| formula | space group | case | measured | theory | remark | result |
|---|---|---|---|---|---|---|
| MoCd$_{11}$As$_{24}$ | P2 | - | - | r2SCAN+rVV10 | - | volumetric mass density 5.84 g/cm³; decomposition energy (negative if stable) 86 meV per atom; E$_{coh}$ 2.67 eV per atom |
| Hf$_{15}$TaO$_{32}$ | P1 | - | - | r2SCAN0 | - | calculated band gap 2.66 eV |
| Hf$_3$Se$_4$ | P6$_3$/m | - | - | r2SCAN+rVV10 | - | volumetric mass density 8.42 g/cm³; decomposition energy (negative if stable) 62 meV per atom; E$_{coh}$ 5.80 eV per atom; N(E$_F$) 0.20 per eV per atom |
| Zr2PbN | P63/mmc | - | - | r2SCAN+rVV10 | - | magnetic moment per atom 0.00 Bohr magnetons per atom |
| Rb2PtTe2 | Immm | - | - | r2SCAN+rVV10 | - | elongation of the Wulff shape 1.58; Wulff shape flatness 1.33; Wulff area fraction of the main facet family 59 %; area-averaged γ of the equilibrium crystal shape (ECS) 0.37 J m-2; formation energy E$_f$ of 5 nm NPs -0.828 eV per atom; equilibrium morphology sphericity 0.848 |
| Cu$_2$ZnSiTe$_2$S$_2$ | C2 | substitutional Li impurity at the Zn site | - | a hydrogen-like model (on r2SCAN's band mass) | a hydrogen-like estimate | acceptor ionisation energy (E$_A$ − E$_V$) 0.08 eV; depth of the defect's deepest level from the nearer band edge 0.08 eV |
| 2H-BaNiO3 | P63/mmc | (10-10) surface | - | r2SCAN+rVV10 | - | EA (semi-local DFT) 2.45 eV; ionization potential (semilocal DFT) 4.08 eV |
| rock-salt NbC(100) surface | - | - | - | RPBE | on (100), next to C and Nb | RPBE activation energy for H$_2$ dissociation from the gas phase 0.86 eV; H$_2$ dissociation TS energy (RPBE) 0.86 eV; RPBE energy of H$_2$ fragments coadsorbed on neighboring sites 0.76 eV |
| Y$_3$Cu$_{11}$ | Immm | - | - | r2SCAN+rVV10 | - | compression modulus 114 GPa |
| In$_4$PbBi$_3$(111) surface | I4/mcm | - | - | r2SCAN+rVV10 | - | electron work function 4.11 eV |
| SrTiN$_2$ | P4/nmm | - | - | DFT-r2SCAN | - | E$_{form}$ of the lowest-energy stoichiometric antisite pair 4.40 eV |
| Na$_{32}$Mn$_7$TiO$_{32}$ | P1 | - | - | r2SCAN+U | the magnetic order is undecided | magnetic moment per atom 0.29 Bohr magnetons per atom |
| Pd6CuSn2 | C2/m | - | - | DFT-r2SCAN | - | compression modulus 162 GPa |
| CaNi | R$\bar{3}$m | - | - | r2SCAN+rVV10 | - | elongation of the Wulff shape 1; Wulff shape flatness 2.2; Wulff area fraction of the main facet family 40 %; area-averaged γ of the equilibrium crystal shape (ECS) 0.79 J m-2; formation energy E$_f$ of 5 nm NPs 0.085 eV per atom; equilibrium morphology sphericity 0.86 |
| monazite-type BiPO4 | P21/c | - | BiPO4 (P21/m): density = 6.323 g/cm³ | DFT-r2SCAN | - | volumetric mass density 6.80 g/cm³; decomposition energy (negative if stable) -88 meV per atom; E$_{coh}$ 4.93 eV per atom |
| HfZrC2 | P4/mmm | - | - | r2SCAN+rVV10 | - | compression modulus 242 GPa |
| Al2S3 | R-3m | - | Al2S3 (P61): formation enthalpy = -172.9 kcal/mol (298 K, combustion microbomb calorimetry) | r2SCAN+D4 | - | formation energy from the elements -1.18 eV per atom |
| La2W2O9 | P-1 | interstitial Ni | - | r2SCAN, against HSE06's band edges | - | position of the defect's donor level below E$_{CBM}$ 0.58 eV; depth of the defect's deepest level from the nearer band edge 1.49 eV |
| AgZnInSe$_3$ | C222$_1$ | - | - | the study of doping limits (r2SCAN, against HSE06's band edges) | - | VBM-referenced Fermi energy at the hole-doping limit 0.37 eV; E$_{CBM}$ − E$_{pin}$ for n-type doping -0.05 eV |
| Ce$_2$(CN$_2$)N$_2$ | P$\bar{3}$m1 | - | - | DFT-r2SCAN | - | rigidity modulus 26 GPa; Young's modulus E 72 GPa |
| Al$_8$SbAs$_7$ | F$\bar{4}$3m | substitutional Ge impurity at the Sb site | - | the study of a defect (r2SCAN, against HSE06's band edges) | - | ΔH$_f$ of the defect at E$_F$ = E$_{VBM}$ + E$_g$/2 in its most favorable growth limit 0.23 eV; formation energy of the defect on its preferred site (Fermi level at midgap, most favourable chemical potentials) 0.23 eV |
| SnSb$_4$Se$_8$ | F$\bar{4}$3m | - | - | r2SCAN+rVV10 | - | compression modulus 34 GPa |
| Na$_8$Tl$_7$Ni$_8$GeF$_{48}$ | C2 | - | - | DFT-HSE06 | - | formation energy from the elements -2.33 eV per atom |
| brownmillerite Ca$_2$MnFeO$_5$ | - | transition: Néel | Néel temperature = 407 K (brownmillerite, approximate; short-range order persists to 500 K) | HSE06 fit to orders, Monte Carlo | - | T_N (HSE06, fit to magnetic configurations) 324 K |